Computed values

compound & system & theory & remark & result \\
\hline
bare Ir(111) & Cl atom (bonded to 3 Ir of the surface; one of 2 alike) of the adsorbed product of the step WCl4* → WCl3* + Cl* (earlier: WCl5 dissociates at its bond to Cl), coverage 0.98 per nm² & PBEsol ΔSCF on r²SCAN+rVV10 geometries & its lab check passed, but had no case like this; the product may have lower forms & Cl 2p3/2 BE (vs. EF, one-point calibration to experiment) 198.74 eV \\
Ge(100)-(2×1), with one H on each dimer atom & Cl atom (in Cl2MoO2; bonded to Mo; one of 2 alike) of reacted MoO2Cl2 (inserted into a surface Ge-Ge bond), coverage 0.78 per nm² & PBEsol ΔSCF on r²SCAN+rVV10 geometries & its lab check passed, but had no case like this; other products may be lower; less sure, as electrons probably drifted into a level that the hole pulls down & Cl 2p3/2 core-level binding energy (CLBE, from the surface's pre-adsorption vacuum level, aligned to one measured peak) 202.89 eV \\
adsorbate-free Pd(111) & Cl atom (bonded to 3 Pd of the surface) of reacted HCl (split into Cl (on Pd) and H (on Pd)), surface coverage 0.95 nm⁻² & r²SCAN ΔSCF on r²SCAN+rVV10 geometries & other products may be lower & Cl 2p3/2 BE (vs. EF, one-point calibration to experiment) 197.94 eV \\
hydroxyl-covered monoclinic HfO2(-111) with OH densities of 2.3 nm⁻² (terminal) and 2.3 nm⁻² (bridging) & Cl atom (bonded to Hf of the surface; accepting an H bond from O) of reacted GeCl4 (split into Cl3Ge (on Hf and O) and Cl (on Hf)), surface coverage 0.76 nm⁻² & PBEsol ΔSCF on r²SCAN+rVV10 geometries & its lab check passed, but had no case like this; other products may be lower & Cl 2p3/2 core-level binding energy (CLBE, from the surface's pre-adsorption vacuum level, aligned to one measured peak) 202.98 eV \\
a-SiO2-coated a-InGaZnO4 (model structure 2) & added Cl atom (bonded to 2 Zn at 2.28 to 2.51 Å with an angle of 106°; 3.7 Å into the amorphous InGaZnO4 from the interface) at an O vacancy with added 2 Cl (charge 0; 1.9 Å into the amorphous InGaZnO4 from the interface) in a stack & PBEsol ΔSCF on HSE06 geometries & atoms' shifts narrowly missed their lab check; one small model of the interface; includes a wider rearrangement of the stack & Cl 2p3/2 peak position (binding energy, amorphous InGaZnO4 VBM at zero, calibrated to one experimental peak) 196.99 eV \\
(101) face of alpha-cristobalite SiO2 carrying 4.9 hydroxyls per square nanometre as single silanols & Cl atom (in ClHSSb; bonded to Sb) of the adsorbed product of the step O-SbCl2* + H2S → O-SbCl(SH)* + HCl (earlier: SbCl3 binds at O-H and loses Cl as HCl), surface coverage 0.61 nm⁻² & HSE06 ΔSCF on r²SCAN+rVV10 geometries & its lab check passed, but had no case like this; the product may have lower forms; less sure, as electrons probably drifted into a level that the hole pulls down & Cl 2p3/2 core-level binding energy (CLBE, from the surface's pre-adsorption vacuum level, aligned to one measured peak) 204.76 eV \\
β-Ga2O3 (010) surface without adsorbates & Cl atom (in AlCl2; bonded to Al, and to Ga of the surface) of reacted AlCl3 (split into AlCl2 (on Ga and O) and Cl (on Ga)), surface coverage 0.73 nm⁻² & PBEsol ΔSCF on r²SCAN+rVV10 geometries & its lab check passed, but had no case like this; the surface is metastable, as it has a lower form; other products may be lower & Cl 2p3/2 core-level binding energy (CLBE, from the surface's pre-adsorption vacuum level, aligned to one measured peak) 205.91 eV \\
bare zinc-blende ZnS(110) & Cl atom (bonded to Hf, and to Zn of the surface; one of 2 alike) of intact adsorbed HfCl4, surface coverage 0.82 nm⁻² & PBEsol ΔSCF on r²SCAN+rVV10 geometries & its lab check passed, but had no case like this & Cl 2p3/2 core-level binding energy (CLBE, from the surface's pre-adsorption vacuum level, aligned to one measured peak) 204.34 eV \\
pristine surface of amorphous Al2O3 & Cl atom (bonded to Si, and to Al of the surface) of intact adsorbed SiMe3Cl, surface coverage 0.90 nm⁻² & r²SCAN ΔSCF on r²SCAN+rVV10 geometries & its lab check passed, but had no case like this; one small patch, and a learned potential made the glass; at best metastable, as a reacted form is lower & Cl 2p3/2 core-level binding energy (CLBE, from the surface's pre-adsorption vacuum level, aligned to one measured peak) 206.37 eV \\
(111) face of TiN with NH filling all positions of the missing next nitrogen layer & Cl atom (no bond to the surface; accepting 3 H bonds from N) of reacted HCl (split into Cl (with no bond to the surface) and H (on N)), surface coverage 1.08 nm⁻² & r²SCAN ΔSCF on r²SCAN+rVV10 geometries & its lab check passed, but had no case like this; an idealized termination; other products may be lower & Cl 2p3/2 BE (vs. EF, one-point calibration to experiment) 197.02 eV \\
clean Cu2O(111) surface & Cl atom (bonded to Si, and to Cu of the surface) of intact adsorbed SiMe3Cl, surface coverage 0.81 nm⁻² & HSE06 ΔSCF on r²SCAN+rVV10 geometries & its lab check passed, but had no case like this; another termination may be more stable; the surface is metastable, as it has a lower form; includes a rearrangement of the slab; at best metastable, as a reacted form is lower & Cl 2p3/2 core-level binding energy (CLBE, from the surface's pre-adsorption vacuum level, aligned to one measured peak) 205.63 eV \\
As-terminated GaAs(001)/Al2O3 heterostructure & added Cl atom (bonded to 1 Al at 2.32 Å; 0.2 Å into the GaAs from the interface) at an As dangling bond (backed by two Ga) with added Cl (charge 0; 0.5 Å into the GaAs from the interface) in a stack & HSE06 ΔSCF & atoms' shifts narrowly missed their lab check; one small model of the interface; the passivant doesn't stay bonded at the defect; the defect has rebonded away from its first site & chlorine 2p3/2 core-electron binding energy (ref. GaAs VBM, single-line experimental calibration) 197.89 eV \\
uncovered (111) face of Y2O3 in its bixbyite form & Cl atom (bonded to 3 Y of the surface) of reacted HfCl4 (split into Cl3Hf (on O and Y) and Cl (on Y)), surface coverage 0.52 nm⁻² & PBEsol ΔSCF on r²SCAN+rVV10 geometries & its lab check passed, but had no case like this; other products may be lower & Cl 2p3/2 core-level binding energy (CLBE, from the surface's pre-adsorption vacuum level, aligned to one measured peak) 203.16 eV \\
Si(100)-2×1 surface saturated with H–Si–Si–OH dimers, all oriented the same way within a row & Cl atom (bonded to Nb; Cl-Nb 2.33 Å; one of 4 alike) of intact adsorbed NbCl5, surface coverage 0.85 nm⁻² & r²SCAN ΔSCF on r²SCAN+rVV10 geometries & its lab check passed, but had no case like this; the surface is metastable, as it has a lower form; less sure, as electrons probably drifted into a level that the hole pulls down & Cl 2p3/2 core-level binding energy (CLBE, from the surface's pre-adsorption vacuum level, aligned to one measured peak) 203.34 eV \\
bare Cu(100) & Cl atom (in Cl2HSi; bonded to Si) of reacted SiHCl3 (split into Cl2HSi (on Cu) and Cl (on Cu)), coverage 0.99 per nm² & PBEsol ΔSCF on r²SCAN+rVV10 geometries & its lab check passed, but had no case like this; other products may be lower & Cl 2p3/2 BE (vs. EF, one-point calibration to experiment) 198.98 eV \\
unpassivated diamond (100) 2×1 with symmetric dimers & Cl atom (in BCl2; bonded to B; one of 2 alike) of reacted BCl3 (split into BCl2 (on C) and Cl (on C)), surface coverage 0.99 nm⁻² & HSE06 ΔSCF on r²SCAN+rVV10 geometries & its lab check passed, but had no case like this; other products may be lower & Cl 2p3/2 core-level binding energy (CLBE, from the surface's pre-adsorption vacuum level, aligned to one measured peak) 205.54 eV \\
hydrogen-passivated Si0.5Ge0.5(100)-2×1 surface (one H on each dimer atom) & Cl atom (in Cl3Ga; bonded to Ga; one of 2 alike) of reacted GaCl3 (inserted into a surface Ge-Si bond), surface coverage 0.82 nm⁻² & r²SCAN ΔSCF on r²SCAN+rVV10 geometries & its lab check passed, but had no case like this; one random arrangement of the alloy; other products may be lower & Cl 2p3/2 core-level binding energy (CLBE, from the surface's pre-adsorption vacuum level, aligned to one measured peak) 203.15 eV \\
GaN(10-10) surface with every topmost Ga capped by one NH2 and every topmost N by one H & Cl atom (no bond to the surface; accepting 5 H bonds from N) of reacted HCl (split into Cl (with no bond to the surface) and H (on N)), surface coverage 1.01 nm⁻² & r²SCAN ΔSCF on r²SCAN+rVV10 geometries & its lab check passed, but had no case like this; other products may be lower & Cl 2p3/2 core-level binding energy (CLBE, from the surface's pre-adsorption vacuum level, aligned to one measured peak) 201.36 eV \\
pristine monoclinic ZrO2(-111) & Cl atom (bonded to Si, and to Zr of the surface; Cl-Si 2.15 Å, Cl-surface Zr 2.81 Å) of intact adsorbed SiHCl3, surface coverage 0.75 nm⁻² & HSE06 ΔSCF on r²SCAN+rVV10 geometries & its lab check passed, but had no case like this; at best metastable, as a reacted form is lower & Cl 2p3/2 core-level binding energy (CLBE, from the surface's pre-adsorption vacuum level, aligned to one measured peak) 205.00 eV \\
adsorbate-free W(110) & Cl atom (in Cl2Nb; bonded to Nb, and to W of the surface; one of 2 alike) of reacted NbCl5 (split into Cl2Nb (on W) and 3 × Cl (on W)), surface coverage 0.88 nm⁻² & RPBE ΔSCF on r²SCAN+rVV10 geometries & its lab check passed, but had no case like this; other products may be lower & Cl 2p3/2 BE (vs. EF, one-point calibration to experiment) 199.11 eV \\
adsorbate-free Rh(111) & Cl atom (in Cl3W; bonded to W, and to 2 Rh of the surface) of the adsorbed product of the step WCl4* → WCl3* + Cl* (earlier: WCl5 dissociates at its bond to Cl), surface coverage 1.01 nm⁻² & r²SCAN ΔSCF on r²SCAN+rVV10 geometries & its lab check passed, but had no case like this; the product may have lower forms & Cl 2p3/2 BE (vs. EF, one-point calibration to experiment) 198.84 eV \\
OH-terminated amorphous Ta2O5 (4.7 OH nm⁻²) & Cl atom (in Cl4Ta; bonded to Ta; accepting an H bond from O; one of 4 alike) of the adsorbed product of the step O-H* + TaCl5 → O-TaCl4* + HCl, surface coverage 0.79 nm⁻² & PBEsol ΔSCF on r²SCAN+rVV10 geometries & its lab check passed, but had no case like this; one small patch, and a learned potential made the glass; the surface is metastable, as it has a lower form; the product may have lower forms & Cl 2p3/2 core-level binding energy (CLBE, from the surface's pre-adsorption vacuum level, aligned to one measured peak) 203.66 eV \\
clean AlN(10-10) surface & Cl atom (in Cl4Si2; bonded to Si, and to Al of the surface; one of 2 alike) of reacted Si2Cl6 (split into Cl4Si2 (on Al and N) and 2 × Cl (on Al)), surface coverage 1.08 nm⁻² & r²SCAN ΔSCF on r²SCAN+rVV10 geometries & its lab check passed, but had no case like this; other products may be lower & Cl 2p3/2 core-level binding energy (CLBE, from the surface's pre-adsorption vacuum level, aligned to one measured peak) 205.53 eV \\
CoSi2(111) (bare, Si-Co-Si termination) & Cl atom (bonded to Ga, and to Si of the surface; one of 2 alike) of intact adsorbed GaCl3, surface coverage 0.91 nm⁻² & r²SCAN ΔSCF on r²SCAN+rVV10 geometries & its lab check passed, but had no case like this; partly dissociated, with a bond stretched by over 18%; at best metastable, as a reacted form is lower & Cl 2p3/2 BE (vs. EF, one-point calibration to experiment) 198.69 eV \\